Calculated properties

DFT-LDA gives Mg1 Se2 Si1 Te2 Tl2 [C2] (remark: doubtful: the gap is so narrow that the bands may be inverted) a me* of 0.22 mₑ.